Computed values

With r2SCAN, we obtain for Sr2CeTcO6 (space group P21/c) a number of 5d electrons per cerium atom in filled states of 1.5, an occupied Ce 5d band centre relative to the VBM of -4.17 eV, a number of 4f electrons per cerium atom in filled states of 1.0, an occupied Ce 4f band centre relative to the VBM of -2.54 eV, a number of 4d electrons per technetium atom in filled states of 4.7 and an occupied Tc 4d band centre relative to the VBM of -3.48 eV.

With r2SCAN+U, we obtain for RbNp2F11 (space group Ibam, no. 72) a nearest-neighbour bond length d(Np–F) of 2.04 Å and a nearest-neighbour bond length d(Rb–F) of 2.86 Å.

With r2SCAN, we obtain for Ti2AuN (space group Cmcm, no. 63) a number of 3d electrons per titanium atom in filled states of 2.7, a normalized first moment of the occupied Ti 3d projected density of states about E_F of -2.63 eV, a number of 5d electrons per gold atom in filled states of 9.6, a normalized first moment of the occupied Au 5d projected density of states about E_F of -5.05 eV, a number of 2p electrons per nitrogen atom in filled states of 4.1 and a normalized first moment of the occupied N 2p projected density of states about E_F of -5.56 eV.

With r2SCAN, we obtain for RhCuGa4 (space group I41/amd, no. 141) a nearest-neighbour bond length d(Cu–Ga) of 2.50 Å and a nearest-neighbour bond length d(Rh–Ga) of 2.52 Å.

Calculations on Mg6In5 (space group Cmmm, no. 65) with r2SCAN yield a modulus of rigidity of 15.1 GPa, an elastic modulus (E) of 40.4 GPa, a Poisson's ratio of 0.34, a volumetric mass density of 4.55 g/cm3, a modulus of hydrostatic compression of 42.2 GPa and a universal anisotropic index of 0.18.

Calculations on Na4CuPu3S8 (space group R-3m, no. 166) with r2SCAN yield a ρ × λ (worst axis) of 197 ×10⁻¹⁶ Ω m² and a charge-current spin polarization P_j of 100 %.

With r2SCAN, we obtain for SrMgPdGa2 (space group Imm2) an average Sr Bader charge of 1.37 e, an average Mg Bader charge of 1.47 e, an average Pd Bader charge of -1.47 e and an average Ga Bader charge of -0.69 e.

With r2SCAN+rVV10, we obtain for NbBeBi (space group Cmcm, no. 63) a V/N of 19.5 Å³ per atom.

With r2SCAN+rVV10, we obtain for La8SbP3Te4 (space group R-3m) a N(E_F) with SOC of 0.41 per eV per atom.

Calculations on scheelite-type cesium pertechnetate with r2SCAN yield an E_above_hull of 5 meV atom⁻¹, a cohesive energy per atom of 4.91 eV per atom and a volumetric mass density of 3.83 g/cm3.

Calculations on Co3NiN (space group Pm-3m, no. 221) with r2SCAN yield a V/N of 10.1 Å³ per atom.

With r2SCAN, we obtain for HfTi2InB (space group P4/mmm) a logarithmic volume derivative of the magnetic moment of 3.34 and a modulus of hydrostatic compression of 129 GPa.

With r2SCAN, we obtain for HfPt5Si (space group P4/mmm, no. 123) a V/N of 15.8 Å³ per atom.

Calculations on Ag5SbSe5 (space group C2/m, no. 12) with r2SCAN yield a V/N of 22.9 Å³ per atom.

Calculations on AsP2O7 (space group P1) with r2SCAN yield a B/G of 1.33, a P-wave velocity V_P of 5.57 km s⁻¹, a transverse elastic wave velocity v_t of 3.41 km s⁻¹, an average acoustic velocity of 3.77 km s⁻¹, a T_D of 483 K and a κ_min of 1.3 W/m·K.

With r2SCAN+rVV10, we obtain for Ba3Ag2Zn2Sb4 (space group P-3m1, no. 164) a nearest-neighbour bond length d(Ag–Sb) of 2.74 Å, a nearest-neighbour bond length d(Zn–Sb) of 2.75 Å and a nearest-neighbour bond length d(Ba–Sb) of 3.49 Å.